First-principles data

[r2SCAN+rVV10] amorphous SiO2 surface with 4.1 OH nm⁻², etch step (*O)2SiF2 + HF(g) → (*O)SiF3 + *OH (HF breaking the Si-O back bond; once the site has reacted with 1 HF), initial first coordination shell of one Si: F at 1.57, 1.57 Å and O at 1.61, 1.61 Å, in-plane cell area 1.45 nm² (remark: one patch of a glass that a learned potential made; one site of one small amorphous model; the surface is metastable, as it has a lower form): zero-point correction to the activation barrier from the adsorbed state = -0.07 eV, change in zero-point energy from the separated reactants to the transition state = 0.01 eV, ZPE correction to the adsorption energy before reaction = 0.08 eV, ZPE(product) − ZPE(separated reactants) = 0.08 eV
[r2SCAN+rVV10] Si(100)-(2×1) surface with every surface dimer terminated by one F per atom, etch step (*Ge)2(*SiF)SiF + HF(g) → (*Ge)2SiF2 + *SiHF (HF breaking the Si-Si dimer bond; Ge in place of two of the site's Si neighbours), 1.18 nm² surface cell: zero-point correction to the activation barrier from the adsorbed state = -0.08 eV, change in zero-point energy from the separated reactants to the transition state = -0.02 eV, ZPE correction to the adsorption energy before reaction = 0.06 eV, ZPE(product) − ZPE(separated reactants) = 0.04 eV
[r2SCAN+rVV10] H-terminated Si(001)-(2×1), reaction H* + H* → H2(g) (recombinative desorption) at the two atoms of one dimer (Si-H and C-H), 2.36 nm² surface cell: zero-point vibrational energy correction to the barrier height = -0.15 eV, ZPE(separated products) − ZPE(initial state) = -0.24 eV
[r2SCAN+rVV10] otherwise H-covered Si(001)-2×1, reaction SiHCl3(g) → SiHCl2* + Cl* (dissociative adsorption) at neighbouring atoms of two dimers in one row (bare Ge and bare Ge), 2.36 nm² cell: zero-point energy correction to the activation energy from the adsorbed state = -0.02 eV, ZPE contribution to the saddle-point energy relative to the separated reactants = -0.01 eV, ZPE correction to the adsorption energy of the unreacted adsorbed state = 0.01 eV, ZPE contribution to the overall reaction energy, from the separated reactants to the product = 0.01 eV
[r2SCAN+rVV10] Ge(111) surface with each topmost Ge atom bonded to one H atom, etch step (*Ge)3GeH + HF(g) + HF(g) → (*Ge)3GeF + HF(g) + H2(g) (HF replacing H, with a second HF as the proton's relay), 1.25 nm² surface cell: ZPE correction to the activation energy from the adsorbed state = -0.10 eV, vibrational zero-point correction to the saddle-point energy relative to the infinitely separated reactants = 0.01 eV, zero-point vibrational energy (ZPVE) correction to the coadsorption energy of the two unreacted molecules = 0.11 eV, zero-point contribution to ΔE_rxn from separated reactants to separated products = -0.12 eV
[r2SCAN+rVV10] β-Si3N4(0001) with 6.0 NH2 and 6.0 NH per nm², reaction N-H* + SiH(NMe2)3 → N-SiH(NMe2)2* + HNMe2 (first ligand exchange), 1.50 nm² cell: zero-point energy correction to the activation energy from the adsorbed state = -0.09 eV, ZPE contribution to the saddle-point energy relative to the separated reactants = -0.08 eV, ZPE correction to the adsorption energy of the unreacted adsorbed state = 0.02 eV, zero-point vibrational energy (ZPVE) correction to the reaction energy between separated reactants and separated products = -0.01 eV
[r2SCAN+rVV10] H-covered AlN(0001) surface, reaction Al(CH3)3(g) + H* → Al(CH3)2* + CH4(g) (exchange with a surface group; the molecule's C atom bonds to the surface group's H atom, and the rest of the molecule stays on the surface) at a surface Al atom, three out of four top-layer atoms carry H, 1.00 nm² simulation cell (remark: other bonds change too): ZPVE correction to the barrier height, referenced to the path's starting point = -0.04 eV, ZPE contribution to the saddle-point energy relative to the separated reactants = 0.06 eV, zero-point vibrational energy (ZPVE) correction to the reaction energy between separated reactants and separated products = 0.13 eV
[r2SCAN+rVV10] F-covered monoclinic HfO2(-111), 18.3 F atoms/nm², etch step *HfF5 + HCl(g) → *HfF5-Cl + H (on 1 F) (HCl splitting its H-Cl bond), 1.31 nm² surface cell (remark: the surface is metastable, as it has a lower form): zero-point correction to the activation barrier from the adsorbed state = -0.03 eV, change in zero-point energy from the separated reactants to the transition state = 0.02 eV, ZPE correction to the adsorption energy before reaction = 0.05 eV
[r2SCAN+rVV10] Br-covered Ir(111) (3.9 Br atoms per nm² on the terrace), etch step *IrBr + *Br → IrBr2(g) (the Ir is an adatom, and takes Br from the terrace), 1.02 nm² surface cell: ΔE_ZPE for the activation barrier = -0.01 eV
[r2SCAN+rVV10] HfF4(100) with a single HfF4 unit added, ligand transfer F* + AlCl(CH3)2 → CH3* + AlFCl(CH3), which hands CH3 to the added Hf atom (originally bonded to 6 F), 1.52 nm² surface cell: zero-point correction to the activation barrier from the adsorbed state = 0.02 eV, change in zero-point energy from the separated reactants to the transition state = 0.08 eV, ZPE correction to the adsorption energy before reaction = 0.07 eV, zero-point vibrational energy correction to the overall reaction energy, separated reactants to separated products = -0.02 eV